First-principles data

crystal, space group, case, functional, result
ZnAl2S4, Fd-3m, (100) surface, DFT-r2SCAN, surface energy 0.65 J/m2
La2BiO2, Cmce, -, r2SCAN+rVV10, Debye mean of the sound speeds 2.35 km/s; highest sound speed in any direction 4.20 km/s; lowest sound speed in any direction 1.71 km/s; acoustic impedance of a polycrystal 27.5 MRayl; least lattice thermal conductivity at 300 K by Cahill's model 0.52 W/(m K)
Li1 O2 Sb1, "P2₁/c, #14", gap: G0W0, "derived from HSE06, and from the Bethe-Salpeter equation (on r2SCAN's bands, from G0W0's gap), with any spin-orbit correction", "photon energy of the first bright exciton, with its try's spin-orbit shift 4.18 eV"
I17 Li13, "C2, #5", -, r2SCAN+D4, magnetic moment 0.00 μB/atom
Al1 Ga1 N2, "P3m1, #156", -, DFT-HSE06, calculated band gap 4.20 eV
LiRu7N, Cmc21, -, DFT-r2SCAN, shear modulus 146 GPa; Young's modulus 366 GPa
YZr5N4, C2/m, -, DFT-r2SCAN, volume 15.1 Å³/atom
Rh3GaBi2, P-62m, (10-13) surface, DFT-r2SCAN, surface energy 0.84 J/m2
La3BiS6, R-3, -, r2SCAN+rVV10, formation energy -1.95 eV/atom
Ga4SnSb2Se, I-42m, -, Boltzmann equation in r2SCAN+rVV10, "share of the lattice thermal conductivity that is tunnelling between modes at 300 K by the Boltzmann equation in r2SCAN 0.88 %; ratio of the best direction's lattice thermal conductivity to the worst's at 300 K by the Boltzmann equation in r2SCAN 1.21; lattice thermal conductivity in its worst direction at 300 K by the Boltzmann equation in r2SCAN 9.62 W/(m K); mean width of the phonons, as a share of their frequency, at 300 K by the Boltzmann equation in r2SCAN 0.77 %; mean lattice thermal conductivity in r2SCAN with dispersion forces at 300 K 10.98 W/(m K)"
zinc-blende InSb, F-43m, -, DFT-HSE06, magnetic moment 0.00 μB/atom
spinel Mg₂GeO₄, -, temperature: 300, DFT-HSE06, lattice thermal conductivity along c at 300 K by the Boltzmann equation in HSE06 31.52 W/(m K)
K2 Mg3 Te4, "Pm, #6", -, r2SCAN+rVV10, volume 34.2 Å³/atom
Be1 Mg1 Te4 Zn2, "I4̄, #82", -, DFT-r2SCAN, bulk modulus 48 GPa
O4 Ti1 Zr1, "P2/c, #13", -, DFT-HSE06, magnetic moment 0.00 μB/atom
I1 In1 Pb1 Se1, "R3m, #160", temperature: 300, r2SCAN+rVV10, lattice thermal conductivity in its best direction at 300 K by the Boltzmann equation in r2SCAN 0.62 W/(m K); mean lattice thermal conductivity with one isotope of each element at 300 K by the Boltzmann equation in r2SCAN 0.61 W/(m K); share of the heat-carrying phonons' scattering that is by four-phonon collisions at 300 K by the Boltzmann equation in r2SCAN 13.0 %; free path beyond which half of the heat is carried at 300 K by the Boltzmann equation in r2SCAN 5.9 nm; lattice thermal conductivity along a at 300 K by the Boltzmann equation in r2SCAN 0.62 W/(m K); lattice thermal conductivity along b at 300 K by the Boltzmann equation in r2SCAN 0.62 W/(m K)
Al1 In1 Li2 Si2, "I4̄2d, #122", -, DD-r2SCANH with spin-orbit coupling, calculated band gap 0.59 eV
cubic Th3P4-type Ti₃N₄, -, carriers: electrons, "PBEsol, with HSE06's band energies", "electron mobility from full matrix elements, along the best axis 490 cm²/(V s); weighted electron mobility, the mobility times the density-of-states mass to the power 3/2 280 cm²/(V s); momentum relaxation time of electrons 130 fs; size of the Seebeck coefficient with 10¹⁸ electrons per cm³, by that model 390 μV/K; acoustic phonons' share of the electrons' resistance, to the nearest 5% 5 %; electrons' density-of-states mass on HSE06's bands 0.69 mₑ"
Al1 Mg1 Sb1 Te1, "R3m, #160", -, r2SCAN+rVV10, magnetic moment 0.00 μB/atom
Al4 Fe7 Ga1, "P3̄m1, #164", -, DFT-PBEsol, mean spin polarisation of a current that phonons alone scatter 76 %; largest spin polarisation along any direction of a current that phonons alone scatter 83 %; size of the mean spin polarisation of a current that phonons alone scatter 76 %; phonon-limited resistivity at 300 K along the best direction 19.11 μΩ cm
Hg2 Mg1 Te4 Zn1, "I4̄2m, #121", "temperature: 600, bands: hse06, carriers: holes, doping: 19", perturbation theory (r2SCAN), "electronic permittivity, as AMSET was given it 9.0"
Li1 O2 Ta1, "P6₃/mmc, #194", temperature: 300, DFT-r2SCAN, lattice thermal conductivity in its best direction at 300 K by the Boltzmann equation in r2SCAN 36.95 W/(m K); mean lattice thermal conductivity with one isotope of each element at 300 K by the Boltzmann equation in r2SCAN 27.42 W/(m K); share of the heat-carrying phonons' scattering that is by four-phonon collisions at 300 K by the Boltzmann equation in r2SCAN 9.9 %; free path beyond which half of the heat is carried at 300 K by the Boltzmann equation in r2SCAN 42.6 nm; lattice thermal conductivity along a at 300 K by the Boltzmann equation in r2SCAN 36.95 W/(m K); lattice thermal conductivity along b at 300 K by the Boltzmann equation in r2SCAN 36.95 W/(m K)
Br2 In1 K1, "Cmcm, #63", -, DFT-r2SCAN, calculated Kane energy of the transition across the least direct gap 2.64 eV
TlSbSe2, C2/c, carriers: both, DFT-HSE06, "electron mass in HSE06, in the lightest direction 0.21 mₑ; electron mass in HSE06, in the heaviest direction 1.62 mₑ; assured density-of-states mass of the electrons in HSE06 0.83 mₑ; complexity factor of the electrons in HSE06 5.6; assured complexity factor of the electrons in HSE06 4.4; least vertical distance from the electrons' band to the next, near its edge, in HSE06 0.38 eV"
TlCuF6, R-3, -, r2SCAN+U, bulk modulus 39 GPa
Al1 In1 O3, "C2/m, #12", -, DFT-HSE06, calculated band gap 4.31 eV
Cd1 F5 Lu1, "C2/c, #15", -, PBE0, static dielectric constant 9.5
C4 Cd3 Ti7, "R3̄m, #166", -, DFT-r2SCAN, density 6.01 g/cm³; energy above competing phases 4 meV/atom; cohesive energy 5.45 eV/atom; states at Fermi level 0.43 per eV per atom
Ag1 Bi2 S3 Se2 Sn1 Tl1, "R3m, #160", -, DFT-HSE06, calculated least direct gap 0.37 eV
Co2 Ni1 Pt1, "Cmcm, #63", -, DFT-r2SCAN, largest atomic moment 2.14 μB; magnetisation 1.27 T; size of the spin polarisation at Fermi level 58 %; lead of parallel spins over the best other order 102 meV per magnetic atom
Al1 Si1 W1, "P3₁12, #151", -, DFT-r2SCAN, formation energy -0.25 eV/atom
Ga1 In4 N5, "P4₂/mnm, #136", -, r2SCAN+rVV10, volume 15.2 Å³/atom